Within DFT-r2SCAN, ZrAgAu₆ in C2/m is found to have a C44 of 34.4 GPa, a C55 of 23.4 GPa, a C66 of 53.8 GPa, a C15 of -10.2 GPa, a C25 of 6.0 GPa and a C35 of 14.0 GPa. Within r²SCAN+U shifted to the HSE06 gap, Ba2LaMoO6 in C2/m is found to have a theoretical E_onset − Eg of 1.71 eV, an absorption threshold for vertical transitions at α = 10 μm⁻¹ of 3.16 eV, an absorption coefficient at 589 nm from direct transitions of 0.22 per μm and an ideal solar cell efficiency for a 0.5 μm thick absorber with direct absorption only of 5.7 %. Within r²SCAN+rVV10, RbMnPuS₃ in Cmcm is found to have a formation energy per atom of -1.67 eV per atom. Sn₂SbTe in I4₁/amd was studied in r²SCAN+rVV10, where its real permittivity ε′ at 633 nm equals -22 and its imaginary part of the dielectric function at 633 nm equals 32. MgBe₂Te₃ in Cc was studied in r²SCAN+rVV10, where its pressure derivative of the band gap equals -46.4 meV/GPa, its theoretical ∂Eg/∂(ln V) equals 2.40 eV, its theoretical logarithmic volume derivative of the minimum direct bandgap equals 1.98 eV and its incompressibility K equals 51.7 GPa. Within DFT-r2SCAN, Bi4ZnO9 in P2/c is found to have an O 2p orbital occupancy per atom of 5.0 and an O 2p-band center vs. VBM (occupied states) of -2.38 eV. Sr₂BiFeO₆ in I4/m was studied in r²SCAN+U, where its shortest Fe–O bond length equals 2.00 Å, its shortest Bi–O bond length equals 2.09 Å and its shortest Sr–O bond length equals 2.60 Å. C16H17NO in Pc was studied in r²SCAN+rVV10, where its formation energy per atom equals -0.12 eV per atom.